## W<sub>2</sub>GeSi<sub>3</sub> (Cm)
PET-OMAD-S (machine-learned potential) results
lowest optical phonon frequency at Γ (imaginary shown as negative): 126.5 cm⁻¹

## C12H6Se6 (C2/c), at 6 GPa
HSE06+D3(BJ) results
remark: doubtful: the cell isn't fully relaxed
calculated band gap: 1.16 eV

## ZrTaSr<sub>2</sub>O<sub>6</sub> (R-3)
MACE-MPA-0 (machine-learned potential) results
heat of formation: -3.20 eV/atom

## In<sub>3</sub>CuAg<sub>4</sub> (P3m1)
DFT (PBEsol) results
average DOS within approximately ±0.2 eV of the Fermi level: 0.272 states/eV per atom

## VNbCaO<sub>6</sub> (Cm)
DFT (r2SCAN) results
a-axis length: 9.641 Å
b: 3.711 Å
lattice parameter c: 7.184 Å
calculated density: 3.973 g/cm^3
average nearest-neighbor distance ⟨d<sub>NN</sub>⟩: 1.854 Å
conventional unit-cell parameter β: 114.4 deg

## InMgCu<sub>2</sub>Ag<sub>2</sub>Sc<sub>2</sub> (P-4m2)
hybrid DFT (HSE06) results
average DOS within approximately ±0.2 eV of the Fermi level: 0.459 states/eV per atom

## C<sub>2</sub>H<sub>3</sub>N (P2<sub>1</sub>/c)
HSE06+D3(BJ) results
electron effective mass: 2.01 m_e

## PtCo<sub>5</sub>MoTa (P1)
DFT (r2SCAN) results
average DOS within approximately ±0.4 eV of the Fermi level: 0.630 states/eV per atom
DOS spin polarization near E<sub>F</sub>: -11.61 %
maximum site-projected spin moment: 1.170 μ_B

## GaMnWC (P-6m2)
DFT (r2SCAN) results
average DOS within approximately ±0.2 eV of the Fermi level: 0.526 states/eV per atom
DOS spin polarization near E<sub>F</sub>: -5.86 %
maximum site-projected spin moment: 2.774 μ_B

## CuMo<sub>2</sub>Al<sub>3</sub> (P4/mmm), +2% biaxial strain in the (001) plane, other dimensions held
hybrid DFT (HSE06) results
average DOS within approximately ±0.2 eV of the Fermi level: 0.405 states/eV per atom
strain energy: 12.11 meV atom⁻¹
half-trace of the in-plane stress tensor (compression negative): 6.169 GPa

## MgNiC2O6 (R-3)
B3PW91 results
calculated band gap: 5.23 eV

## Al<sub>4</sub>Nb<sub>2</sub>Lu (I4/mmm)
N12-SX results
calculated band gap: 0.00 eV